First-principles data

When Y2TiHf3Ir6 (space group Immm) is calculated with DFT-PBEsol, the density of electronic states g(E) within roughly 0.4 eV on either side of the Fermi level is 0.681 states/eV per atom.
We ran DFT (LDA) on Co2PtAl4 (space group C2/m) (R-3m order with 100% unlike pairs) and found that its density of electronic states g(E) within roughly 0.4 eV on either side of the Fermi level is 0.407 states/eV per atom.